First-principles data

1. reaction N2H4* → 2 NH2* on Ir(111) precovered with 1.9 (MeCp) per nm², 1.61 nm² cell: harmonic transition-state theory on optB88-vdW//rev-vdW-DF2 (remark: the same calculation in rev-vdW-DF2 missed its lab check on clean surfaces' barriers) log₁₀ of the forward rate constant k_f (s⁻¹) at 200 °C 9.4, log₁₀ of the forward rate constant k_f (s⁻¹) at 300 °C 9.8, log₁₀ of the forward rate constant k_f (s⁻¹) at 400 °C 10.2, log₁₀(k_−1/s⁻¹), reverse step, per site with θ = 1 for each reacting adsorbate, T = 300 °C 1.6
2. the reaction NH3* → NH2* + H* on Ru(0001) precovered with 1.9 acac per nm², 1.59 nm² cell, acac: acetylacetonate: harmonic transition-state theory on RPBE//rev-vdW-DF2 (remark: the barrier may be too high, as the path starts above the reactants' lowest state) log₁₀ of the forward rate constant k_f (s⁻¹) at 200 °C -2.5, log₁₀ of the forward rate constant k_f (s⁻¹) at 300 °C 0.4, log₁₀ of the forward rate constant k_f (s⁻¹) at 400 °C 2.5, log₁₀(k_−1/s⁻¹), reverse step, per site with θ = 1 for each reacting adsorbate, T = 300 °C 3.6
3. I loss from SiBr3I* to give SiBr3* and I* on the Si-terminated (10-11) facet of hexagonal-phase MoSi2: harmonic transition-state theory on rev-vdW-DF2 (remark: this method missed its lab check on barriers; the surface itself rearranges) log₁₀ of the forward rate constant k_f (s⁻¹) at 200 °C 10.6, log₁₀ of the forward rate constant k_f (s⁻¹) at 300 °C 11.0, log₁₀ of the forward rate constant k_f (s⁻¹) at 400 °C 11.2, log₁₀(k_−1/s⁻¹), reverse step, per site with θ = 1 for each reacting adsorbate, T = 300 °C 0.3, log10 of the reactive uptake coefficient per gas-surface collision at T = 300 °C -1.5
4. HN(CH3)2* -> N(CH3)2* + H* on γ-TiAl(110) with Al termination: harmonic transition-state theory on RPBE//rev-vdW-DF2 log₁₀ of the forward rate constant k_f (s⁻¹) at 200 °C 2.4, log₁₀ of the forward rate constant k_f (s⁻¹) at 300 °C 4.3, log₁₀ of the forward rate constant k_f (s⁻¹) at 400 °C 5.7, log₁₀(k_−1/s⁻¹), reverse step, per site with θ = 1 for each reacting adsorbate, T = 300 °C 3.0, log10 of the reactive uptake coefficient per gas-surface collision at T = 300 °C -8.4
5. elementary step *RhF6 + *SiH3 → *RhF5 + *SiH3F on the Si-terminated RhSi(011) surface (MnP structure, b < a < c): harmonic transition-state theory on rev-vdW-DF2 (remark: this method missed its lab check on barriers; only an estimate, as no saddle converged) log10 of the forward rate constant in site⁻¹ s⁻¹ at 200 °C and unit coverages 5.3, log10 of the forward rate constant in site⁻¹ s⁻¹ at 300 °C and unit coverages 6.6, log10 of the forward rate constant in site⁻¹ s⁻¹ at 400 °C and unit coverages 7.5, log₁₀(k_−1/s⁻¹), reverse step, per site with θ = 1 for each reacting adsorbate, T = 300 °C -8.8
6. HCO(ads) → CH(ads) + O(ads) on the Mo(111) surface: harmonic transition-state theory on RPBE//rev-vdW-DF2 log₁₀ of the forward rate constant k_f (s⁻¹) at 200 °C 6.8, log₁₀ of the forward rate constant k_f (s⁻¹) at 300 °C 7.9, log₁₀ of the forward rate constant k_f (s⁻¹) at 400 °C 8.7, log₁₀(k_−1/s⁻¹), reverse step, per site with θ = 1 for each reacting adsorbate, T = 300 °C -2.5
7. COH(a) → OH(a) + C(a) on the nickel (111) surface: harmonic transition-state theory on rev-vdW-DF2 (remark: this method missed its lab check on barriers) log₁₀ of the forward rate constant k_f (s⁻¹) at 200 °C -6.2, log₁₀ of the forward rate constant k_f (s⁻¹) at 300 °C -2.9, log₁₀ of the forward rate constant k_f (s⁻¹) at 400 °C -0.6, log₁₀(k_−1/s⁻¹), reverse step, per site with θ = 1 for each reacting adsorbate, T = 300 °C 1.2
8. elementary step CH3N(CH)CCH* → CH3NCCH* + CH* on CoAl(110) with mixed Al/Co termination: harmonic transition-state theory on optB88-vdW//rev-vdW-DF2 (remark: the same calculation in rev-vdW-DF2 missed its lab check on barriers) log₁₀ of the forward rate constant k_f (s⁻¹) at 200 °C 7.4, log₁₀ of the forward rate constant k_f (s⁻¹) at 300 °C 8.4, log₁₀ of the forward rate constant k_f (s⁻¹) at 400 °C 9.1, log₁₀(k_−1/s⁻¹), reverse step, per site with θ = 1 for each reacting adsorbate, T = 300 °C 6.4
9. splitting of chemisorbed AlH2F into adsorbed AlHF and a hydrogen adatom on Al-terminated RuAl(100): harmonic transition-state theory on RPBE//rev-vdW-DF2 log₁₀ of the forward rate constant k_f (s⁻¹) at 200 °C 3.2, log₁₀ of the forward rate constant k_f (s⁻¹) at 300 °C 5.0, log₁₀ of the forward rate constant k_f (s⁻¹) at 400 °C 6.3, log₁₀(k_−1/s⁻¹), reverse step, per site with θ = 1 for each reacting adsorbate, T = 300 °C 8.5, log10 of the reactive uptake coefficient per gas-surface collision at T = 300 °C 0.0
10. the reaction AlH(Cp)* → Al(Cp)* + H* on Al-terminated θ-CuAl2(001): harmonic transition-state theory on r2SCAN+rVV10//rev-vdW-DF2 (remark: the same calculation in rev-vdW-DF2 missed its lab check on barriers) log₁₀ of the forward rate constant k_f (s⁻¹) at 200 °C 8.7, log₁₀ of the forward rate constant k_f (s⁻¹) at 300 °C 9.4, log₁₀ of the forward rate constant k_f (s⁻¹) at 400 °C 9.9, log₁₀(k_−1/s⁻¹), reverse step, per site with θ = 1 for each reacting adsorbate, T = 300 °C 11.7
11. splitting of chemisorbed SiHF2 into adsorbed SiF2 and a hydrogen adatom on Si-terminated TaSi2(10-12): harmonic transition-state theory on rev-vdW-DF2 (remark: this method missed its lab check on barriers) log₁₀ of the forward rate constant k_f (s⁻¹) at 200 °C 10.2, log₁₀ of the forward rate constant k_f (s⁻¹) at 300 °C 10.8, log₁₀ of the forward rate constant k_f (s⁻¹) at 400 °C 11.1, log₁₀(k_−1/s⁻¹), reverse step, per site with θ = 1 for each reacting adsorbate, T = 300 °C 9.4
12. migration of CH3CH(CH2)CH3 from adsorbed Al(CH3CH(CH2)CH3)(acac) onto the Al/Rh-terminated RhAl(110) surface to leave adsorbed Al(acac), acac: acetylacetonate: harmonic transition-state theory on r2SCAN+rVV10//rev-vdW-DF2 (remark: the same calculation in rev-vdW-DF2 missed its lab check on barriers) log₁₀ of the forward rate constant k_f (s⁻¹) at 200 °C 4.3, log₁₀ of the forward rate constant k_f (s⁻¹) at 300 °C 6.1, log₁₀ of the forward rate constant k_f (s⁻¹) at 400 °C 7.5, log₁₀(k_−1/s⁻¹), reverse step, per site with θ = 1 for each reacting adsorbate, T = 300 °C 6.6
13. reaction Rh(acac)(CO)2* → Rh(acac)(CO)* + CO* on Rh(111) precovered with 3.8 NH per nm², 1.57 nm² cell, acac: acetylacetonate: harmonic transition-state theory on rev-vdW-DF2 (remark: this method missed its lab check on clean surfaces' barriers; may be too fast, as any rise to the separated fragments isn't counted) log₁₀ of the forward rate constant k_f (s⁻¹) at 200 °C 9.0, log₁₀ of the forward rate constant k_f (s⁻¹) at 300 °C 9.8, log₁₀ of the forward rate constant k_f (s⁻¹) at 400 °C 10.3, log₁₀ of the reaction probability per gas-surface collision at 300 °C, without blocking by the layer 0.0
14. splitting of chemisorbed SiClF2 into adsorbed SiClF and a fluorine adatom on Si-terminated NiSi2(111): harmonic transition-state theory on r2SCAN+rVV10//rev-vdW-DF2 (remark: the same calculation in rev-vdW-DF2 missed its lab check on barriers) log₁₀ of the forward rate constant k_f (s⁻¹) at 200 °C 0.9, log₁₀ of the forward rate constant k_f (s⁻¹) at 300 °C 2.9, log₁₀ of the forward rate constant k_f (s⁻¹) at 400 °C 4.3, log₁₀(k_−1/s⁻¹), reverse step, per site with θ = 1 for each reacting adsorbate, T = 300 °C 5.8
15. Langmuir–Hinshelwood step CH3CH2OH* + N(CH3)2* → HN(CH3)2* + CH3CH2O* on W(110): harmonic transition-state theory on rev-vdW-DF2 (remark: this method missed its lab check on barriers) log10 of the forward rate constant in site⁻¹ s⁻¹ at 200 °C and unit coverages 7.9, log10 of the forward rate constant in site⁻¹ s⁻¹ at 300 °C and unit coverages 8.8, log10 of the forward rate constant in site⁻¹ s⁻¹ at 400 °C and unit coverages 9.4, log₁₀(k_−1/s⁻¹), reverse step, per site with θ = 1 for each reacting adsorbate, T = 300 °C 2.9
16. the reaction Mo(NH2)F4* → Mo(NH)F4* + H* on Mo/N-terminated β-Mo2N(001): harmonic transition-state theory on optB88-vdW//rev-vdW-DF2 (remark: the same calculation in rev-vdW-DF2 missed its lab check on barriers) log₁₀ of the forward rate constant k_f (s⁻¹) at 200 °C 1.1, log₁₀ of the forward rate constant k_f (s⁻¹) at 300 °C 3.2, log₁₀ of the forward rate constant k_f (s⁻¹) at 400 °C 4.7, log₁₀(k_−1/s⁻¹), reverse step, per site with θ = 1 for each reacting adsorbate, T = 300 °C 1.7